DFT results

crystal  system  method  remark  result
gaseous GaH2(OtBu)⁻  doublet, anion of: (tert-butoxo)dihydridogallium  ωB97X-D3(BJ)  -  shortest Ga–H bond length (central atom to ligand) 1.618 Å; maximum centre-to-ligand Ga–H distance 1.630 Å; Ga–O distance 1.898 Å; H–Ga–H angle 114 deg; smallest H–Ga–O valence angle 105 deg; largest ∠H–Ga–O 109 deg
gaseous GaH3(NH3)⁺  doublet, in loosely held pieces, cation of: amminetrihydridogallium  ωB97X-D3(BJ)  -  closest Ga-H distance 1.579 Å; Ga–N distance 4.195 Å
gaseous GaH2(OSiMe3)⁻  doublet, anion of: dihydrido(trimethylsiloxo)gallium  ωB97X-D3(BJ)  -  shortest Ga–H bond length (central atom to ligand) 1.619 Å; maximum centre-to-ligand Ga–H distance 1.629 Å; Ga–O distance 1.902 Å; H–Ga–H angle 114 deg; smallest H–Ga–O valence angle 106 deg; largest ∠H–Ga–O 107 deg
gaseous GaH3(NH3)⁻  doublet, in loosely held pieces, anion of: amminetrihydridogallium  ωB97X-D3(BJ)  the ion is at best metastable  closest Ga-H distance 1.619 Å; Ga–N distance 3.686 Å